| crystal | case | method | remark | result |
|---|---|---|---|---|
| hydroxylated monoclinic ZrO2(-111), with 4.5 bridging OH per nm², carrying the product of Ru(acac)2(CO)2 → Ru(acac)(CO)2* + acac* | H2 adsorbed, 1.33 nm² slab cell, gas phase at 10 Pa | transition-state theory on optB88-vdW//r²SCAN+rVV10 | not checked against measurements; the precursor's own reaction is doubtful | log10(θ) at adsorption-desorption equilibrium for the intact molecule, 250 °C, reactions ignored -7.2 |
| α-cristobalite SiO2(101) (Si-H coverage 4.9 nm⁻²) | bis(ethylbenzene)molybdenum adsorbed, 1.63 nm² slab cell, gas phase at 10 Pa | transition-state theory on optB88-vdW//r²SCAN+rVV10 | not checked against measurements | log10(θ) at adsorption-desorption equilibrium for the intact molecule, 250 °C, reactions ignored -7.1 |
| clean W(110) | reaction [C4H9S]* + LaCp3 → C5H5* + [C4H9S]La(C5H5)2 (LaCp3 = tris(cyclopentadienyl)lanthanum) at a full inhibitor layer of butanethiol (bound by BuSH → C4H9S* + ½ H2; 6.1 per nm²), less one molecule per cell,, 1.48 nm² periodic slab model | optB88-vdW//r²SCAN+rVV10 | not checked against measurements; from a constrained structure, not a true saddle; the reference layer relaxed to a lower form | transition-state level, with the zero of energy at the separated reactants 4.01 eV; activation barrier from the adsorbed state 5.03 eV |
| non-crystalline HfO2 with 6.7 surface OH groups per square nanometer | reaction O-H* + LaCp3 → O-La(C5H5)2* + CpH (LaCp3 = tris(cyclopentadienyl)lanthanum), 1.19 nm² slab cell, gas phase at 10 Pa | transition-state theory on optB88-vdW//r²SCAN+rVV10 | not checked against measurements; one patch of a glass that a learned potential made | E_a,des of the gaseous product at 250 °C (Arrhenius) 0.46 eV; log10 of the desorption rate constant of the gaseous product in s⁻¹ at 250 °C 11.9 |
| Si(110), with one H on each top Si atom | reaction Si-H* + MoOCl4 → Si-(MoOCl4·H)*, 1.25 nm² cell, gas at 10 Pa | transition-state theory on HSE06-D3(BJ)//r²SCAN+rVV10 | r2SCAN+rVV10 missed its lab check on sticking probabilities; an electron probably moves on adsorption; its electronic state is in doubt; the path was followed in a higher electronic state; with estimated vibrations | decadic logarithm of the rate coefficient in s⁻¹ for reaction out of the adsorbed state at 250 °C 4.7 |
| clean tungsten-terminated WC(0001) | reaction Ru(EtCp)2 → C14H17Ru* + H* (by C-H scission; Ru(EtCp)2 = bis(ethylcyclopentadienyl)ruthenium) at a full inhibitor layer of (dimethylamino)trimethylsilane (bound by SiMe3(NMe2) → SiC4H12N* + CH3*; 1.1 per nm²), 0.88 nm² slab cell, gas phase at 10 Pa | transition-state theory on rev-vdW-DF2//r²SCAN+rVV10 | not checked against measurements; an unconfirmed saddle; assumes that the H is carried off; crowded by its periodic images; with estimated vibrations | log10 of the net rate per site in s⁻¹ at 150 °C, ignoring competing reactions 3.2; log10 of the net rate per site in s⁻¹ at 250 °C, ignoring competing reactions 2.4; log10 of the net rate per site in s⁻¹ at 350 °C, ignoring competing reactions 1.9 |
| OH-terminated disordered RuO2 layer on Ru(0001) at 3.8 OH/nm², modelling native ruthenium oxide | reaction O-H* + Ru(EtCp)2 → O-Ru(EtCp)* + EtCpH (Ru(EtCp)2 = bis(ethylcyclopentadienyl)ruthenium) at a full inhibitor layer of pyridine (bound by pyridine → pyridine*; 1.9 per nm²), 1.57 nm² slab cell, gas phase at 10 Pa | transition-state theory on rev-vdW-DF2//r²SCAN+rVV10 | not checked against measurements; an unconfirmed saddle; its electronic state is in doubt; one patch of a glass that a learned potential made; the reference layer relaxed to a lower form; with estimated vibrations | decadic logarithm of the rate coefficient in s⁻¹ for reaction out of the adsorbed state at 250 °C -4.0 |
| pristine cubic TaN(100), distorted | reaction Mo(C6H6)2 → Mo(C6H6)* + C6H6*, 1.54 nm² periodic slab model | r²SCAN+rVV10 | this method missed its lab check on barriers; a structure isn't fully relaxed; from a constrained structure, not a true saddle; the ideal slab's distortion is peculiar to this cell | transition-state level, with the zero of energy at the separated reactants -1.13 eV |
| TiN (100), bare | reaction Ru(EtCp)2 → C14H17Ru* + H* (by C-H scission, on the surface's metal atoms; Ru(EtCp)2 = bis(ethylcyclopentadienyl)ruthenium) at a full inhibitor layer of (dimethylamino)dimethyl(octyl)silane (bound by SiMe2(nOct)(NMe2) → SiC12H28N* + ½ H2; 1.1 per nm²), less one molecule per cell,, 1.78 nm² periodic slab model | r²SCAN+rVV10 | not checked against measurements; its electronic state is in doubt | transition-state level, with the zero of energy at the separated reactants 0.31 eV; activation barrier from the adsorbed state 1.59 eV; ΔE‡ shift of the TS level by the inhibitor (inhibited − uninhibited, best site on each) -0.02 eV |
| bare Pt(111) | MoCl5 adsorbed on a full inhibitor layer of butanethiol (bound by BuSH → C4H9S* + ½ H2; 5.4 per nm²), 1.67 nm² cell | transition-state theory on optB88-vdW//r²SCAN+rVV10 | not checked against measurements; each molecule is taken to wait as the bound ion; the adsorbed precursor is ionized, so this holds only at about one per cell; with estimated vibrations | Arrhenius E_des for intact molecular desorption at 400 °C 1.24 eV; log10 k_des (k_des in s⁻¹) for desorption of the intact molecule at 250 °C 4.9; log10 k_des (k_des in s⁻¹) for desorption of the intact molecule at 400 °C 7.6; log10 k_des (k_des in s⁻¹) for desorption of the intact molecule at 550 °C 9.2 |
| amorphous WO3 with 4.1 OH/nm² (native-oxide model for W) after O-H* + MoOCl4 → O-MoOCl3* + HCl | H2 adsorbed, 1.46 nm² periodic slab model | transition-state theory on ωB97M-V//r²SCAN+rVV10 | not checked against measurements; one patch of a glass that a learned potential made; the precursor's own reaction is doubtful; the reference surface relaxed to a lower form | Arrhenius E_des for intact molecular desorption at 250 °C 0.03 eV; log10 k_des (k_des in s⁻¹) for desorption of the intact molecule at 150 °C 12.5; log10 k_des (k_des in s⁻¹) for desorption of the intact molecule at 250 °C 12.6; log10 k_des (k_des in s⁻¹) for desorption of the intact molecule at 350 °C 12.7; log10 k_des (k_des in s⁻¹) for desorption of the intact molecule at 450 °C 12.7 |
| Al2O3 (amorphous, bare surface) | bis(ethylcyclopentadienyl)ruthenium adsorbed on a full inhibitor layer of aniline (bound by aniline → C6H6N* + H*; 2.7 per nm²), less one molecule per cell,, 1.11 nm² slab cell, gas phase at 10 Pa | transition-state theory on HSE06-D3(BJ)//r²SCAN+rVV10 | not checked against measurements; crowded by its periodic images; one patch of a glass that a learned potential made; with estimated vibrations | log10(θ) at adsorption-desorption equilibrium for the intact molecule, 250 °C, reactions ignored -1.3 |
| clean Mo(110) | reaction MoF6 → MoF5* + F* at a full inhibitor layer of 3-hexyne (bound by hexyne → C6H9* + ½ H2; 3.3 per nm²), 1.54 nm² slab cell, gas phase at 10 Pa | transition-state theory on rev-vdW-DF2//r²SCAN+rVV10 | not checked against measurements; from a constrained structure, not a true saddle; the adsorbed precursor is ionized, so this holds only at about one per cell; the product can fall back, so it assumes a further step that takes 1 s; the rate leaves out the wait in a deeper state, so may be far too fast; the top may be a constrained point on the way into the layer; with estimated vibrations | log10 of the net rate per site in s⁻¹ at 250 °C, ignoring competing reactions 1.3; log10 of the net rate per site in s⁻¹ at 400 °C, ignoring competing reactions -1.2; log10 of the net rate per site in s⁻¹ at 550 °C, ignoring competing reactions -3.2 |
| amorphous TiO2 with 4.1 OH per nm² | reaction Ru(acac)2(CO)2 → Ru(acac)2(CO)* + CO (Ru(acac)2(CO)2 = bis(acetylacetonato)dicarbonylruthenium), 1.46 nm² cell | rev-vdW-DF2//r²SCAN+rVV10 | r2SCAN+rVV10 missed its lab check on barriers; one patch of a glass that a learned potential made | transition-state level, with the zero of energy at the separated reactants 0.66 eV; maximum activation energy from any minimum along the reaction path 1.84 eV |
| bare Cu(111) | reaction Ru(tmm)(CO)3 → Ru(tmm)(CO)2* + CO* (Ru(tmm)(CO)3 = tricarbonyl(trimethylenemethane)ruthenium) at a full inhibitor layer of isopropanol (bound by iPrOH → C3H7O* + ½ H2; 3.4 per nm²), less one molecule per cell,, 1.48 nm² cell | r²SCAN+rVV10 | not checked against measurements; the inhibitors move aside, over an unknown barrier | reaction energy from the separated reactants to the adsorbed products -0.91 eV |
| wurtzite CoO(0001) with 5.7 bridging OH per nm² (a model of cobalt's native oxide) | MoO2Cl2 adsorbed on a full inhibitor layer of butylphosphonic acid (bound by BuPO3H2 → PC4H10O3* + H*; 2.8 per nm²), 1.40 nm² cell | transition-state theory on r²SCAN+rVV10 | not checked against measurements; with estimated vibrations | Arrhenius E_des for intact molecular desorption at 400 °C 1.15 eV; log10 of the prefactor of molecular desorption in s⁻¹ at 400 °C 19.0; log10 k_des (k_des in s⁻¹) for desorption of the intact molecule at 250 °C 7.9; log10 k_des (k_des in s⁻¹) for desorption of the intact molecule at 400 °C 10.4; log10 k_des (k_des in s⁻¹) for desorption of the intact molecule at 550 °C 12.0 |
| amorphous Si3N4 with 4.3 F and 4.3 NH per nm² | reaction F* + Hf(OtBu)4 → OtBu* + HfF(OtBu)3 (Hf(OtBu)4 = tetrakis(tert-butoxo)hafnium), 1.16 nm² cell, gas at 10 Pa | transition-state theory on rev-vdW-DF2//r²SCAN+rVV10 | this method missed its lab check on sticking probabilities; crowded by its periodic images; its edge-sharing tetrahedra may be unusually reactive; one patch of a glass that a learned potential made; the slab has a lower form; with estimated vibrations | decadic logarithm of the rate coefficient in s⁻¹ for reaction out of the adsorbed state at 250 °C -0.9 |
| Ru(0001), with a quarter layer of O in hcp hollows (2×2) | reaction Ru(tmm)(CO)3 → Ru(tmm)(CO)2* + CO* (Ru(tmm)(CO)3 = tricarbonyl(trimethylenemethane)ruthenium) at a full inhibitor layer of (dimethylamino)trimethylsilane (bound by SiMe3(NMe2) → SiC3H9* + C2H6N*; 1.1 per nm²), less one molecule per cell,, 1.76 nm² cell, gas at 10 Pa | transition-state theory on rev-vdW-DF2//r²SCAN+rVV10 | not checked against measurements; with estimated vibrations | Arrhenius activation energy of the surface reaction starting from the adsorbed state at 250 °C 0.39 eV; decadic logarithm of the rate coefficient in s⁻¹ for reaction out of the adsorbed state at 250 °C 9.3; log k_b (base 10, backward reaction, s⁻¹) at 250 °C 6.9; log10 of the gross forward rate per site in s⁻¹ at 250 °C, not corrected for the reverse reaction 4.2 |
| clean C54-TiSi2(001) | reaction [C2H5O]* + MoCl5 → Cl* + [C2H5O]MoCl4 at a full inhibitor layer of ethanol (bound by EtOH → C2H5O* + H*; 5.1 per nm²), 1.57 nm² slab cell, gas phase at 10 Pa | transition-state theory on r²SCAN+rVV10 | not checked against measurements; an unconfirmed saddle; the adsorbed precursor is ionized, so this holds only at about one per cell; the slab has a lower form; with estimated vibrations | Arrhenius activation energy of the surface reaction starting from the adsorbed state at 400 °C 0.82 eV; log₁₀ of the Arrhenius prefactor for the surface reaction starting from the adsorbed state, in s⁻¹, at 400 °C 10.7; decadic logarithm of the rate coefficient in s⁻¹ for reaction out of the adsorbed state at 400 °C 4.5 |
| amorphous Ta2O5 with 4.7 OH per nm², carrying the product of O-H* + MoO2(acac)2 → O-MoO2(acac)* + Hacac | H2 adsorbed, 1.27 nm² cell | transition-state theory on ωB97M-V//r²SCAN+rVV10 | not checked against measurements; one patch of a glass that a learned potential made; the precursor's own reaction is doubtful; the reference surface relaxed to a lower form; the slab has a lower form | Arrhenius E_des for intact molecular desorption at 250 °C 0.04 eV; log10 k_des (k_des in s⁻¹) for desorption of the intact molecule at 150 °C 12.7; log10 k_des (k_des in s⁻¹) for desorption of the intact molecule at 250 °C 12.9; log10 k_des (k_des in s⁻¹) for desorption of the intact molecule at 350 °C 12.9; log10 k_des (k_des in s⁻¹) for desorption of the intact molecule at 450 °C 12.9 |